Q: What does AM05 give for In2Au (Fm-3m, cubic) (+0.5% (110) biaxial strain)?
A: The D(E) averaged from about 0.2 eV below to about 0.2 eV above EF is 0.348 states/eV per atom and the avg. Fermi velocity vF is 11.49 10⁵ m/s.

Q: What does HSE give for SnCaAg2Cl6 (R3, rhombohedral) (keeping the Ag2PbSnCl6 lattice)?
A: The calculated bandgap energy is 4.42 eV.

Task: estimate the HSE03+SOC result for In4NP3 (Pmm2).
Answer: calculated bandgap energy 0.00 eV

Task: estimate the r²SCAN result for molybdenum mononitride (MoN) (P6_3/mmc, hexagonal) (+1% uniaxial strain parallel to [0001]).
Answer: lowest zone-center optical phonon frequency (negative if imaginary) 110.4 cm⁻¹

Task: estimate the LDA result for NaKRbSb (F-43m, cubic).
Answer: cell volume per atom 31.4 Å^3/atom

Task: estimate the r²SCAN result for ordered In0.2Ga0.2Al0.6N (R3m, rhombohedral) (+3% (0001) biaxial strain) (remark: without LO-TO splitting).
Answer: maximum zone-center phonon frequency (no LO-TO splitting) 833 cm⁻¹

Task: estimate the SOGGA11 result for GaNiP (F-43m, cubic) (keeping the NiAlP lattice).
Answer: net magnetization 0.00 μB per atom

Q: What does vdW-DF-C09 give for NbSiP (P4/nmm, tetragonal) (under +4.5% shear between [001] and [110])?
A: The D(E) averaged from about 0.2 eV below to about 0.2 eV above EF is 0.189 states/eV per atom, the elastic strain energy is 5.268 meV/atom and the shear stress is 3.154 GPa.

Q: What does GGA-PBEsol give for Li2BaSe2 (I4/mmm, tetragonal)?
A: The static dielectric constant ε0 is 17.3.

Q: What does r²SCAN give for MgBi2S6 (C2/m)?
A: The enthalpy of formation is -0.48 eV per atom.

Q: What does MACE-MPA-0+D3(BJ) (machine-learned potential) give for ordered MgSe0.4Te0.6 (R3m, rhombohedral) (remark: without LO-TO splitting)?
A: The maximum zone-center phonon frequency (no LO-TO splitting) is 300 cm⁻¹.

Q: What does OFR2 give for Zn7Hf (Fm-3m, cubic)?
A: The D(E) averaged from about 0.2 eV below to about 0.2 eV above EF is 0.576 states/eV per atom.

Task: estimate the r²SCAN+D3(BJ) result for HgAlSBr (P3m1).
Answer: effective mass of electrons 0.33 m0

Task: estimate the SevenNet-l3i5 (machine-learned potential) result for RuMoTaW (P4mm, tetragonal).
Answer: elastic stiffness coefficient c44 80.97 GPa, νH 0.407, isotropic aggregate VP 4.808 km/s, polycrystalline transverse sound velocity 1.905 km/s and Debye temperature from elastic wave velocities 254.6 K

Task: estimate the HSE result for Zr3GaSc2N6 (C2/m, monoclinic).
Answer: enthalpy of formation -1.58 eV per atom

Task: estimate the LDA result for NiLaSb (F-43m, cubic) (keeping the LuNiSb lattice).
Answer: net magnetization 0.00 μB per atom